At the HSE12s level, C3 Nb1 W1 Zr1 [P3m1, No. 156] shows a density of states within about 0.2 eV of the Fermi level of 0.281 states/eV per atom. At the HSE12 level, Cu4 Mg1 Zr1 [F4̄3m, No. 216] shows a density of states within about 0.2 eV of the Fermi level of 0.304 states/eV per atom, a shear modulus (Hill average) of 53.55 GPa, a Young's modulus (Hill average) of 138.4 GPa, an elastic constant C11 of 167.8 GPa, an elastic constant C12 of 82.56 GPa and an elastic constant C44 of 62.37 GPa.